DFT results

Within DD-PBE0 on HSE06 geometries, W(i) in 4H-silicon carbide (4H polytype, charge +3, spin 1/2, about Cs symmetry, nucleus: Si with 3 C at 1.75 to 1.91 Å and 1 W at 2.25 Å, 2.25 Å from the atom with the most spin) is found to have an integrated spin magnetization in the atom's Voronoi volume of -0.004 electrons.
Within r²SCAN on HSE06 geometries, As on Si's site in alpha-quartz SiO2 (space group P3221) (charge 0, spin 1/2, about C2 symmetry, nucleus: Si with 4 O at 1.61 to 1.63 Å, 3.13 Å from the atom with the most spin, mean of 2 alike) (remark: this charge is never the stable one) is found to have an integrated spin magnetization in the atom's Voronoi volume of 0.001 electrons.
Within PBEsol on HSE06 geometries, H(i)-Au(Si) in silicon (charge 0, spin 1, about Cs symmetry, nucleus: Si with 4 Si at 2.36 Å, 5.97 Å from the atom with the most spin, mean of 2 alike) (remark: the ground state is unsure) is found to have an integrated spin magnetization in the atom's Voronoi volume of 0.035 electrons.
W(Hf) in monoclinic hafnium oxide (space group P2_1/c) (charge -1, spin 3/2, about C1 symmetry, nucleus: Hf with 7 O at 2.04 to 2.24 Å, 3.15 Å from the atom with the most spin) was studied in DD-PBE0 on HSE06 geometries, where its integrated spin magnetization in the atom's Voronoi volume equals 0.007 electrons.
Within PBEsol on HSE06 geometries, As on Si's site in beta-Si3N4 (space group P63/m) (charge -2, spin 1/2, about C1 symmetry, nucleus: Si with 4 N at 1.71 to 1.77 Å, 3.11 Å from the atom with the most spin) (remark: this charge is never the stable one) is found to have an integrated spin magnetization in the atom's Voronoi volume of 0.005 electrons.